compound	case	method	remark	kt2 (electromechanical coupling) [%]
wurtzite Al0.67Sc0.33N alloyed with B at 8.33% of the cation sites	(0001) film, equibiaxial strain +3%, one SQS realization, cell contents Al28Sc16B4N48	r²SCAN	the same calculation in r2SCAN+rVV10 missed its lab check; functionals disagree widely	30.0
w-Al0.67Sc0.33N:(Zn,O) with Zn substituting 8.33% of cations and O substituting 8.33% of anions	fully relaxed, single Al28Sc16Zn4N44O4 SQS	r²SCAN+rVV10	this method missed its lab check	24.9
B4 Al0.75Sc0.25N with 4.17% P occupancy of the anion site	fully relaxed, single Al36Sc12P2N46 SQS	HSE06	the same calculation in r2SCAN+rVV10 missed its lab check	12.8
wurtzite AlN with 4.17% In and 4.17% Lu on the cation sublattice	fully relaxed, single Al44In2Lu2N48 SQS	LDA	the same calculation in r2SCAN+rVV10 missed its lab check	8.6
wurtzite AlN with 4.17% Sr and 4.17% Si on the cation sublattice	fully relaxed, single Al44Sr2Si2N48 SQS	LDA	the same calculation in r2SCAN+rVV10 missed its lab check	7.4
wurtzite ZnS alloyed with Ca at 16.7% of the cation sites	fully relaxed, single Zn40Ca8S48 SQS	r²SCAN+rVV10	not checked against measurements; functionals disagree widely	9.4
wurtzite AlN with Zn on 4.17% of the cation sites and V on 2.08% of the cation sites	stress-free, one quasi-random Al45Zn2VN48 cell	LDA	the same calculation in r2SCAN+rVV10 missed its lab check	7.7
wurtzite Al0.75Sc0.25N with Y on 16.7% of the cation sites	(0001) film at +1% biaxial strain, one quasi-random Al28Sc12Y8N48 cell	LDA	the same calculation in r2SCAN+rVV10 missed its lab check	30.3
wurtzite AlN alloyed with Sc at 8.33% of the cation sites	fully relaxed, single Al44Sc4N48 SQS	r²SCAN	the same calculation in r2SCAN+rVV10 missed its lab check	8.9
wurtzite ZnO with 16.7% Na and 16.7% Al on the cation sublattice	fully relaxed, single Zn32Na8Al8O48 SQS	HSE06	not checked against measurements	6.5
wurtzite AlN with germanium substituted on 6.25% of cation sites and a compensating cation-vacancy concentration of 2.08% of cation sites	fully relaxed, single Al44Ge3N48 SQS	LDA	the same calculation in r2SCAN+rVV10 missed its lab check	8.2
wurtzite AlN alloyed with Cr at 16.7% of the cation sites	fully relaxed, single Al40Cr8N48 SQS	r²SCAN	the same calculation in r2SCAN+rVV10 missed its lab check; the gap is narrow, which makes responses unsure	6.9
wurtzite AlN with 12.5% Ca and 12.5% Ti on the cation sublattice	fully relaxed, single Al36Ca6Ti6N48 SQS	GGA-PBEsol	the same calculation in r2SCAN+rVV10 missed its lab check	10.6
wurtzite GaN alloyed with La at 8.33% of the cation sites	(0001) film, equibiaxial strain -1%, one SQS realization, cell contents Ga44La4N48	r²SCAN	not checked against measurements	1.4
wurtzite ZnO with lanthanum substituted on 4.17% of cation sites and a compensating cation-vacancy concentration of 2.08% of cation sites	fully relaxed, single Zn45La2O48 SQS	HSE06	not checked against measurements	7.2
ZnO in the B4 (wurtzite) structure	(0001)-oriented film, +3% biaxial strain	r²SCAN+rVV10	not checked against measurements	18.6